Simulation summary

crystal & symmetry & system & method & remark & distance from Mg to B (the 4 nearest B) [Å] & stretching force constant between Mg and B (the 4 nearest B) [eV/Å²] & distance from Mg to N (the 6 nearest N) [Å] & stretching force constant between Mg and N (the 6 nearest N) [eV/Å²] \\
\hline
BN & F$\bar{4}$3m & Mg in an interstitial position ($\mathrm{Mg_{i}}$), net charge +2 e & HSE06 & from a small supercell, whose images affect the defect strongly & 1.80 & 23.6 & 1.87 & 13.4 \\